Simulation summary

Calculations on a bilayer of α-In2Se3-type Ga2Se3 (fourfold side down) midway between AbBcA BaAcB and AbBcA CbBaC stacking (sites lettered from the bottom, anions in capitals) with r2SCAN+rVV10 (remark: not checked against measurements) yield an energy relative to AbBcA BaAcB stacking of 16.39 meV per unit cell, an interlayer spacing between the facing atomic planes of 3.373 Å and an electrostatic potential step (vacuum above minus below) of -2492.9 mV. With DFT-LDA, we obtain for a bilayer of α-In2Se3-type Ga2S3 (fourfold side down) midway between AbBcA BaAcB and AbBcA CbBaC stacking (sites lettered from the bottom, anions in capitals) (remark: not checked against measurements) an energy relative to AbBcA BaAcB stacking of 15.97 meV per unit cell, an interlayer spacing between the facing atomic planes of 3.131 Å and an electrostatic potential step (vacuum above minus below) of -2950.2 mV. With DFT-LDA, we obtain for a bilayer of α-In2Se3-type In2S3 (fourfold side down) in AbBcA CbBaC stacking (sites lettered from the bottom, anions in capitals) (remark: not checked against measurements; rough, as the gap is nearly or fully closed; a layer's own planes slip at some shifts, so it may keep its form only by symmetry) an energy relative to AbBcA BaAcB stacking of 0.65 meV per unit cell, an interlayer spacing between the facing atomic planes of 2.794 Å, an electrostatic potential step (vacuum above minus below) of -2728.4 mV, an interlayer shear mode of rigid layers of 16.1 cm-1 and an interlayer breathing mode of rigid layers of 26.4 cm-1. Calculations on a bilayer of α-In2Se3 (fourfold side down) with its upper layer shifted 5/6 of the cell's long diagonal from AbBcA AcCbA stacking (sites lettered from the bottom, anions in capitals, AbBcA BaAcB is at 1/3) with r2SCAN+rVV10 (remark: not checked against measurements; rough, as the gap is nearly or fully closed; a layer's own planes slip at some shifts, so it may keep its form only by symmetry) yield an energy relative to AbBcA BaAcB stacking of 55.66 meV per unit cell, an interlayer spacing between the facing atomic planes of 3.442 Å and an electrostatic potential step (vacuum above minus below) of -2480.8 mV.